Crystal & Symmetry & Case & Method & Remark & Result & expt. \\
\hline
tetragonal GeHfS(100) slab & #129 & film thickness 5.4 Å & GGA-PBEsol & - & DOS near E$_{F}$ (about ±0.2 eV) 0.649 states/eV per atom & - \\
α-O$_{5}$V$_{2}$(100) slab & #59 & film thickness 5.3 Å & GGA-PBEsol & - & calculated band-gap energy 2.48 eV & bulk O5V2 (Pmmn): band gap 2.2 eV \\
α′-Ag3In & Pm-3m & Y substituting for Ag, 1 in 24 & GGA-PBEsol & - & DOS near E$_{F}$ (about ±0.4 eV) 0.326 states/eV per atom & - \\
tetragonal AsBSi$_{2}$(110) slab & #122 & film thickness 9.0 Å & PBEsol+D3(BJ) & doubtful: it includes the strain energy of another functional's geometry & γ$_{surf}$ 2.05 J/m² & - \\
YCuZn & P31m & - & GGA-PBEsol & - & DOS near E$_{F}$ (about ±0.4 eV) 0.697 states/eV per atom & - \\
tetragonal CrTa$_{2}$(001) slab & #139 & film thickness 9.7 Å & HISS & - & work function 4.26 eV & - \\
tetragonal CoNi$_{2}$Pd(110) slab & #123 & film thickness 3.6 Å & GGA-PBEsol & - & calculated band-gap energy 0.00 eV & - \\
orthorhombic PRbS$_{3}$ & #71 & Sn substituting for P ($\mathrm{Sn_{P}}$), 1-in-8 replacement & DFT-LDA & doubtful: it includes the strain energy of another functional's geometry & ΔE$_{sub}$ 1.40 eV & - \\
half-Heusler RuSbV & - & Ir substituting for Ru ($\mathrm{Ir_{Ru}}$), 1-in-8 replacement & SCAN+rVV10 & - & ΔE$_{sub}$ -0.29 eV & - \\
rhombohedral BaCu$_{2}$Rh(11$\bar{2}$0) slab & #160 & film thickness 4.3 Å & r2SCAN+SOC & - & calculated band-gap energy 0.00 eV & - \\
hexagonal B$_{2}$Ir$_{3}$Pu & #191 & Pd substituting for Ir ($\mathrm{Pd_{Ir}}$), 1-in-18 replacement & MS-B86bl & - & DOS near E$_{F}$ (about ±0.4 eV) 1.041 states/eV per atom; degree of spin polarisation around E$_{F}$ 72.94 %; total spin moment per cell 29.8 Bohr magnetons; maximum spin magnetic moment on a single atom 5.102 Bohr magnetons & - \\
6H-Ba$_{4}$O$_{9}$Ta$_{2}$ & #176 & Br substituting for O ($\mathrm{Br_{O}}$) (4-fold site), 1-in-18 replacement & HSEsol & doubtful: differences from other cells or methods may come from unequal k-meshes, smearings or other settings & maximum spin magnetic moment on a single atom 0.290 Bohr magnetons & - \\